First-principles data

## Mg2La2Sb2N (I4/mmm)
MS0 results
density of states within about 0.4 eV of the Fermi level: 0.336 states/eV per atom